DFT results

| Formula | Space group | Case | Theory | Remark | Result |
|---|---|---|---|---|---|
| gaseous W(O)H | - | name: hydridooxotungsten | ωB97X-D3(BJ) | - | Hirshfeld partial charge on tungsten 0.47 e; Hirshfeld partial charge on oxygen -0.33 e; Hirshfeld partial charge on hydrogen -0.14 e; spin population (Hirshfeld) of the tungsten atom 2.95; spin population (Hirshfeld) of the oxygen atom 0.01; spin population (Hirshfeld) of the hydrogen atom 0.05 |
| C-for-S substitution in suspended single-layer penta-PdS₂ | - | - | rev-vdW-DF2 | a lower bound, as the guest's own compounds aren't counted; not checked against measurements | neutral formation energy, S-rich, with C from graphite 2.49 eV; neutral formation energy, Pd-rich, with C from graphite 2.20 eV |
| pristine anatase TiO₂(101) | - | reaction Hf(NMe2)3* → Hf(NMe2)2* + NMe2* (further dissociation; following Hf(NMe2)4 → Hf(NMe2)3* + NMe2*; the grafted Hf is bonded to three O of the surface), 1.16 nm² supercell | transition-state theory on rev-vdW-DF2//r2SCAN+rVV10 | not checked against measurements | log10(k/s⁻¹) at 100 °C -18.5; log10(k/s⁻¹) at 200 °C -11.8; log10(k/s⁻¹) at 300 °C -7.5; log10(k/s⁻¹) at 400 °C -4.5 |
| ZnEt2 adsorbed on hydroxylated wurtzite ZnO(0001), with 5.6 bridging OH per nm² | - | coverage 0.92 per nm², reacted: split into ZnC2H5 (on O) and C2H5 (on Zn), 1 Zn-C bond opened | ωB97M-V//r2SCAN+rVV10 | not checked against measurements; the slab has an unscreened polarization field; other products may be lower | adsorption energy of the reacted state relative to the gas-phase molecule (negative if exothermic) -1.85 eV |
| amorphous In-Ga-Zn-O (In:Ga:Zn = 2:1:1) | - | Ga atom (bonded to 4 O; 3.81 Å from the defect) at an O vacancy (charge 0; the missing O was bonded to 2 Ga and 1 Zn; nearest metals Ga at 1.4 Å, Ga at 1.5 Å, Zn at 2.1 Å, Ga at 2.8 Å and Ga at 3.7 Å) | r2SCAN | not checked against measurements; a learned potential made the glass; with the core hole its sign may differ | initial-state Ga 1s core-level shift (CLS) from the mean Ga binding energy in the defect-free film -0.07 eV; ΔE_B(Ga 1s, initial state) with respect to the same site in the defect-free cell -0.06 eV |
| Al₂Cu | I4/mcm, No. 140 | Br at a vacancy trap on the Cu sublattice, Br surrounded by 6 Al and 2 Cu, one Al atom transferred from the Al to the Cu sublattice | r2SCAN+rVV10 on rescaled r2SCAN geometries | not checked against measurements; the small cell strains the interstitial, raising its energy | binding energy E_b between the vacancy and the Br interstitial (zero-point vibrations omitted, positive if binding is favourable) 1.18 eV; Br–vacancy binding energy (relative to interstitial Br, positive for attraction, with r2SCAN ZPE correction) 1.19 eV |
| MnP-type PdSi | Pnma, No. 62 | r2SCAN-optimized geometry with lattice parameters b < a < c | r2SCAN+SOC | - | Sharvin conductance per unit area through the (111) plane 0.546 ×10¹⁵ S/m² |
| TiN(111)/orthorhombic Hf₀.₅Zr₀.₅O₂/TiN(111) stack | - | model's only Hf atom bonded to five O and two Ti in the orthorhombic Hf0.5Zr0.5O2 in a stack | PBEsol on r2SCAN geometries | atoms' shifts narrowly missed their lab check; one small model of the interface; the stack's own moments are left out; the shift's zero is unsure by a few tenths of an eV; the frozen core made Hf's shifts 21% too large in test molecules | initial-state Hf 4f binding-energy shift (relative to the mean line 3 to 5.5 Å from the metal in the orthorhombic Hf0.5Zr0.5O2) -0.14 eV |
| the gas-phase dissociation HfCl2(OH) → HfCl(OH) + Cl | - | - | B2GP-PLYP-D3(BJ)//ωB97X-D3(BJ) | not checked against measurements; the spin-orbit correction may lower a closed shell slightly too much | bond dissociation energy at 0 K 5.14 eV |
| the reaction CNH* → CN* + H* on Sc/Si-terminated ScSi(010) (axes c < a < b) | - | - | harmonic transition-state theory on r2SCAN+rVV10//rev-vdW-DF2 | the same calculation in rev-vdW-DF2 missed its lab check on barriers; the program warned about an electronic state | log10(k_rev/s⁻¹) at 300 °C, per site at unit coverages -3.0 |
| gas-phase reaction Si(OCH3)3(CH2CH2CH3) + SiF(OSiH3)3 → SiF(OCH3)2(CH2CH2CH3) + Si(OCH3)(OSiH3)3 | - | second reactant: a molecular model of a fluoride; surface modeled: silica | transition-state theory with Eckart tunneling on ωB97M-V//ωB97X-D3(BJ) | not checked against measurements; part of the path wasn't followed, so the barrier may be higher | log10(k_∞/cm³ molecule⁻¹ s⁻¹) at 100 °C -26.2; log10(k_∞/cm³ molecule⁻¹ s⁻¹) at 200 °C -24.4; log10(k_∞/cm³ molecule⁻¹ s⁻¹) at 300 °C -23.2; log10(k_∞/cm³ molecule⁻¹ s⁻¹) at 400 °C -22.3 |
| adsorbed Ti atom on Si/Ti-terminated TiSi(010) (FeB type) | - | non-reconstructed surface | r2SCAN | not checked against measurements; its lowest form is Ti on Si's site plus Si adatom; uses lower magnetic states in which it wasn't relaxed; this ideal face wouldn't be stable in equilibrium | effective attempt frequency ν* (Vineyard) for migration across [001] 130 THz; ν_imag at the saddle point (magnitude), across [001] 3.1 THz |
| the reaction Ru(dmbd)(CO)3* → Ru(CO)3* + dmbd* on Al-terminated RuAl(100) | - | dmbd: 2,3-dimethylbutadiene | rev-vdW-DF2 | this method missed its lab check; DFT didn't follow the whole path | activation barrier relative to the adsorbed reactant 0.41 eV; energy of the activated complex relative to the reactant in the gas phase -0.87 eV |
| gas-phase reaction NCCHO → HCO + CN | - | - | ωB97M(2)//PBE0-D3(BJ) | not checked against measurements | ΔH_r(T = 298 K) 443.0 kJ/mol |
| polar Pca2₁ ZrO₂ containing Y on 6.25% of cation sites together with compensating O-site vacancies on 1.56% of O sites | - | fully relaxed, one Zr₃₀Y₂O₆₃ SQS, uniform shift-across (SA) switching path through Pbcm, O passing through the cation planes | r2SCAN+rVV10 | - | average relative displacement of anions and cations on polarization reversal 0.720 angstrom; path-averaged Z* per anion -2.01 e |
| gas-phase reaction GaCl2(hfac) → GaCl2 + hfac | - | hfac: hexafluoroacetylacetonato | a collision-limit estimate on ωB97M-V//PBE0-D3(BJ) | not checked against measurements | upper bound on log10(k∞/s⁻¹) at 200 °C -25.5; upper bound on log10(k∞/s⁻¹) at 300 °C -17.4; upper bound on log10(k∞/s⁻¹) at 400 °C -11.6 |